trigonal GeBi2Sb2Te7 (P3m1), (0001) in-plane biaxial strain of +3%; rev-vdW-DF2 (remark: doubtful: the gap is so narrow that the bands may be crossed or inverted); theoretical band gap 0.14 eV